Computed values

monoclinic tricobalt tetraselenide (Co3Se4) in C2/c, No. 15 by DFT (r2SCAN) => magnetic moment per atom 0.00 μ_B/atom
monoclinic magnesium molybdenum oxide MgMoO3 in Cc, No. 9 by a test of r²SCAN+U's magnetic order (no splitting calculated) (remark: not an altermagnet) => mean AM spin splitting at the HSE06 level 0.000 eV
hexagonal ThFe3Co2 intermetallic in P6/mmm, No. 191 by r²SCAN+rVV10 => largest atomic magnetic moment 2.78 μB, volume magnetization μ0M 1.32 T, Fermi-level spin polarization magnitude 60 %, min(E_non-FM) − EFM 113 meV per magnetic atom
tetragonal beryllium manganese fluoride BeMn2F6 in I4_1/acd, No. 142 by r²SCAN+U => elastic shear modulus 34 GPa, Young's modulus (Y) 92 GPa
Nd2Pd3Sb4 in P21/m by r²SCAN+rVV10 => average volume per atom 23.1 Å^3/atom
triclinic bismuth niobium oxide BiNbO3 in P-1, No. 2 by r²SCAN+rVV10 => average volume per atom 15.9 Å^3/atom
tetragonal tellurium(IV) oxide (TeO2) in P-42_1m, No. 113 by r²SCAN+D4 => mass density 5.17 g cm⁻³; vs measured: TeO2 (paratellurite, P41212): density = 6 g/cm³ (293 K)
monoclinic titanium iron arsenide TiFe3As4 in Pm, No. 6, double counting: fixed, bands: r2scan, kelvin: 600 by r²SCAN+DMFT at 600 K with a fixed double counting, paramagnetic => DMFT bandgap Eg in the PM phase 0.0 eV, largest screened local moment along one axis from paramagnetic DMFT 0.76 μB, largest equal-time local moment ⟨m_z²⟩^(1/2) from dynamical mean-field theory (DMFT) 1.88 μB
orthorhombic ScC3N5 in Imm2, No. 44 by r²SCAN+rVV10 => average volume per atom 12.0 Å^3/atom
tetragonal CoIrZn2 intermetallic in I4/mmm, No. 139 by DFT (r2SCAN) => calculated E_gap 0.00 eV
tetragonal BaGeBi2 in I-42d, No. 122, start: HSE06 by G₀W₀@HSE06 with spin-orbit coupling => class margin from G₀W₀ quasiparticle energies 0.52 eV
Ag2Fe2ZrO5 in P-1 by r²SCAN+U => largest atomic magnetic moment 3.90 μB, volume magnetization μ0M 0.01 T, Fermi-level spin polarization magnitude 9 %, min(E_non-FM) − EFM -185 meV per magnetic atom
monoclinic GeIr2O7 in C2/c, No. 15 by r²SCAN+rVV10 => largest atomic magnetic moment 0.30 μB, volume magnetization μ0M 0.00 T, Fermi-level spin polarization magnitude 0.00 %, min(E_non-FM) − EFM -16 meV per magnetic atom
Fe5Pd in Cmme by DFT (r2SCAN) => enthalpy of formation 0.01 eV/atom
Sr2GaSnN3 in P21/c by DFT (r2SCAN) => mass density 5.86 g cm⁻³, atomization energy per atom 4.08 eV/atom
NbCr2C2 in P-3m1, (0001) surface by DFT (r2SCAN) => work function 4.01 eV